First-principles data

| crystal | symmetry | system | theory | result |
|---|---|---|---|---|
| wurtzite MgTe | P63mc | (10-10) surface, 4.0 Å film | DFT (PBEsol) | mean nearest-neighbour (NN) spacing 2.720 Å; film thickness (nucleus to nucleus) 1.998 Å; smallest interatomic separation 2.720 Å |
| wurtzite InAs | - | (11-20) slab, thickness t = 6.4 Å | DFT (r2SCAN) | mean nearest-neighbour (NN) spacing 2.627 Å; film thickness (nucleus to nucleus) 4.773 Å; smallest interatomic separation 2.603 Å |
| Au | Fm-3m | (311) surface, 12.5 Å film | DFT (PBE) | mean nearest-neighbour (NN) spacing 2.866 Å; film thickness (nucleus to nucleus) 10.98 Å; smallest interatomic separation 2.831 Å |
| TaVO5 | P21/m | (010) slab, thickness t = 5.6 Å | DFT (PBEsol) | mean nearest-neighbour (NN) spacing 1.774 Å; film thickness (nucleus to nucleus) 5.489 Å; smallest interatomic separation 1.579 Å |
| InGaZnO4 | R3m | (11-20) slab, thickness t = 5.0 Å | DFT (PBE) | mean nearest-neighbour (NN) spacing 1.957 Å; film thickness (nucleus to nucleus) 3.598 Å; smallest interatomic separation 1.857 Å |
| 2H-SnS2 | P-3m1 | free-standing 2D crystal, 2 layers thick | PBE+D3(BJ) | mean nearest-neighbour (NN) spacing 2.583 Å; thickness d from the bottommost to the topmost atom 8.794 Å; mean layer spacing 5.829 Å |
| Ta2O5 | - | (010) thin film, ~13 Å thick, outermost O replaced by Se | DFT (PBEsol) | mean nearest-neighbour (NN) spacing 2.108 Å; thickness d from the bottommost to the topmost atom 13.69 Å; distance from a substituted site to the nearest host atom in the film 2.558 Å |
| NbSiC2 | P63mc | (10-10) slab, thickness t = 5.5 Å | DFT-LDA | mean nearest-neighbour (NN) spacing 1.899 Å; film thickness (nucleus to nucleus) 3.952 Å; smallest interatomic separation 1.819 Å |
| trigonal Te | - | (0001) slab, thickness t = 8.0 Å | DFT (PBE) | mean nearest-neighbour (NN) spacing 2.745 Å; film thickness (nucleus to nucleus) 5.196 Å; smallest interatomic separation 2.745 Å |
| Pt3NiSi4 | P21/m | (010) slab, thickness t = 5.3 Å | DFT (r2SCAN) | mean nearest-neighbour (NN) spacing 2.315 Å; film thickness (nucleus to nucleus) 3.539 Å; smallest interatomic separation 2.213 Å |
| PdNiSi2 | Pmc21 | (010) slab, thickness t = 11.9 Å | DFT (PBE) | mean nearest-neighbour (NN) spacing 2.350 Å; film thickness (nucleus to nucleus) 10.70 Å; smallest interatomic separation 2.306 Å |
| Mo4SeS3Te4 | - | free-standing 2D crystal | DFT (PBEsol) | mean nearest-neighbour (NN) spacing 2.515 Å; thickness d from the bottommost to the topmost atom 3.536 Å; a 6.659 Å; S–neighbour distance averaged over the 3 closest atoms 2.409 Å; Se–neighbour distance averaged over the 3 closest atoms 2.540 Å |
| TiB | Pnma | (001) surface, 6.8 Å film | DFT (PBE) | mean nearest-neighbour (NN) spacing 2.013 Å; film thickness (nucleus to nucleus) 5.719 Å; smallest interatomic separation 1.728 Å |
| GaSbTe3 | R3m | free-standing 2D crystal, 2 layers thick | PBE+D3(BJ) | mean nearest-neighbour (NN) spacing 2.894 Å; thickness d from the bottommost to the topmost atom 16.78 Å; mean layer spacing 9.750 Å |
| zincblende HgSe | F-43m | (110) slab, thickness t = 15.5 Å | DFT (PBE) | mean nearest-neighbour (NN) spacing 2.664 Å; film thickness (nucleus to nucleus) 13.66 Å; smallest interatomic separation 2.634 Å |
| CSi3 | P3m1 | (11-20) slab, thickness t = 8.4 Å | DFT (PBEsol) | mean nearest-neighbour (NN) spacing 1.991 Å; film thickness (nucleus to nucleus) 8.044 Å; smallest interatomic separation 1.820 Å |
| BaTaS3 | - | (10-10) thin film, ~12 Å thick, outermost S replaced by O | DFT (PBE) | mean nearest-neighbour (NN) spacing 2.498 Å; thickness d from the bottommost to the topmost atom 8.994 Å; distance from a substituted site to the nearest host atom in the film 2.015 Å |
| CdSn5O6 | Pmm2 | free-standing 2D crystal, thickness 1 layer | r2SCAN+D3(BJ) | mean nearest-neighbour (NN) spacing 2.157 Å; thickness d from the bottommost to the topmost atom 2.366 Å; a 4.113 Å; lattice parameter b 10.66 Å |
| K2Na3Cl5 | I4/mmm | (100) slab, thickness t = 6.3 Å | DFT (PBEsol) | mean nearest-neighbour (NN) spacing 2.828 Å; film thickness (nucleus to nucleus) 4.363 Å; smallest interatomic separation 2.741 Å |
| InGaAs2 | R3m | (11-20) slab, thickness t = 6.3 Å | DFT (PBE) | mean nearest-neighbour (NN) spacing 2.546 Å; film thickness (nucleus to nucleus) 4.935 Å; smallest interatomic separation 2.455 Å |
| Hf3SnS4Se2Te2 | - | sheet | DFT (PBE) | mean nearest-neighbour (NN) spacing 2.617 Å; thickness d from the bottommost to the topmost atom 3.388 Å; a 7.527 Å; lattice parameter b 13.27 Å; Sn–neighbour distance averaged over the 6 closest atoms 2.756 Å; Hf–neighbour distance averaged over the 6 closest atoms 2.687 Å |
| Zr2NbN3 | P-3m1 | (10-10) slab, thickness t = 5.5 Å | DFT (PBEsol) | mean nearest-neighbour (NN) spacing 2.075 Å; film thickness (nucleus to nucleus) 4.286 Å; smallest interatomic separation 1.949 Å |
| In | - | (110) thin film, ~13 Å thick, outermost In replaced by W | DFT (PBEsol) | mean nearest-neighbour (NN) spacing 2.848 Å; thickness d from the bottommost to the topmost atom 9.288 Å; distance from a substituted site to the nearest host atom in the film 2.759 Å |
| In2SeS | P-3m1 | sheet, 3 layers | PBE+D3(BJ) | mean nearest-neighbour (NN) spacing 2.601 Å; thickness d from the bottommost to the topmost atom 21.72 Å; mean layer spacing 8.221 Å |
| ZrO2 | P42/nmc | (100) surface, 9.0 Å film | DFT (PBEsol) | mean nearest-neighbour (NN) spacing 2.053 Å; film thickness (nucleus to nucleus) 7.304 Å; smallest interatomic separation 2.012 Å |
| Mo2Te3S | Cm | free-standing 2D crystal, thickness 1 layer | r2SCAN+rVV10 | mean nearest-neighbour (NN) spacing 2.562 Å; thickness d from the bottommost to the topmost atom 3.732 Å; a 3.442 Å; lattice parameter b 5.947 Å |
| SrAg2Si2 | I4/mmm | (100) slab, thickness t = 6.5 Å | DFT-LDA | mean nearest-neighbour (NN) spacing 2.568 Å; film thickness (nucleus to nucleus) 4.558 Å; smallest interatomic separation 2.291 Å |
| TiMo2VTe8 | Pm | free-standing 2D crystal, thickness 1 layer | PBE+D3(BJ) | mean nearest-neighbour (NN) spacing 2.715 Å; thickness d from the bottommost to the topmost atom 10.60 Å; a 3.400 Å; lattice parameter b 6.439 Å |
| Ag | R-3m | (11-20) slab, thickness t = 7.2 Å | DFT (r2SCAN) | mean nearest-neighbour (NN) spacing 2.813 Å; film thickness (nucleus to nucleus) 5.623 Å; smallest interatomic separation 2.800 Å |
| Mg3Au | P63/mmc | (0001) surface, 17.0 Å film | DFT (PBEsol) | mean nearest-neighbour (NN) spacing 2.739 Å; film thickness (nucleus to nucleus) 15.44 Å; smallest interatomic separation 2.683 Å |
| HfZrSe2Te2 | Pm | sheet, 2 layers | PBE+D3(BJ) | mean nearest-neighbour (NN) spacing 2.736 Å; thickness d from the bottommost to the topmost atom 9.778 Å; mean layer spacing 6.377 Å |
| Ca2N | R-3m | (11-20) slab, thickness t = 3.6 Å | DFT (PBE) | mean nearest-neighbour (NN) spacing 2.202 Å; film thickness (nucleus to nucleus) 1.887 Å; smallest interatomic separation 2.202 Å |